Simulation summary

Task: estimate the r2SCAN+U result for tetragonal CrGeNbO<sub>6</sub> (space group P4<sub>2</sub>nm, #102).
Answer: largest spin moment within a sphere 2.41 μB, mean spin splitting in the top 1 eV of filled states 0.030 eV and mean spin splitting in the bottom 1 eV of empty states 0.072 eV

Q: What does r2SCAN give for monoclinic V<sub>5</sub>Al<sub>2</sub> (space group C2/m, #12)?
A: The largest spin moment within a sphere is 1.27 μB.

Task: estimate the r2SCAN+U result for cubic Cu<sub>3</sub>Cr<sub>4</sub>O<sub>12</sub> (space group Im-3, #204).
Answer: largest spin moment within a sphere 1.86 μB

Task: estimate the r2SCAN result for monoclinic Hf<sub>2</sub>MnSi<sub>2</sub> (space group C2/m, #12).
Answer: largest spin moment within a sphere 2.60 μB

Q: What does r2SCAN+U give for orthorhombic TlNiPdF<sub>5</sub> (space group Imma, #74)?
A: The largest spin moment within a sphere is 1.74 μB, the mean spin splitting in the top 1 eV of filled states is 0.003 eV, the mean spin splitting in the bottom 1 eV of empty states is 0.025 eV and the best other order less best altermagnet is 0.8 meV per magnetic atom.

Task: estimate the r2SCAN result for tetragonal TaMnRh<sub>2</sub> (space group I4/mmm, #139).
Answer: largest spin moment within a sphere 3.97 μB

Q: What does r2SCAN+U give for orthorhombic MnSe<sub>2</sub>O<sub>5</sub> (space group Pbcn, #60)?
A: The largest spin moment within a sphere is 4.27 μB, the mean spin splitting in the top 1 eV of filled states is 0.058 eV, the mean spin splitting in the bottom 1 eV of empty states is 0.039 eV and the best other order less best altermagnet is 0.5 meV per magnetic atom.

Task: estimate the r2SCAN result for tetragonal Y<sub>2</sub>MnZnC (space group P4/mmm, #123).
Answer: largest spin moment within a sphere 2.94 μB

Task: estimate the r2SCAN+U+rVV10 result for orthorhombic MnSO<sub>3</sub>·3H<sub>2</sub>O (space group P2<sub>1</sub>2<sub>1</sub>2<sub>1</sub>, #19).
Answer: largest spin moment within a sphere 4.27 μB and best other order less best altermagnet -0.2 meV per magnetic atom

Task: estimate the r2SCAN+rVV10 result for tetragonal cobalt(II) selenide (space group P4/nmm, #129).
Answer: largest spin moment within a sphere 1.59 μB

Task: estimate the r2SCAN result for YMn4P2 (space group #136).
Answer: largest spin moment within a sphere 3.00 μB, mean spin splitting in the top 1 eV of filled states 0.070 eV, mean spin splitting in the bottom 1 eV of empty states 0.067 eV and best other order less best altermagnet 34 meV per magnetic atom

Q: What does r2SCAN give for orthorhombic ScCo<sub>6</sub>Ga<sub>6</sub> (space group Immm, #71)?
A: The largest spin moment within a sphere is 1.70 μB and the best other order less best altermagnet is -87 meV per magnetic atom.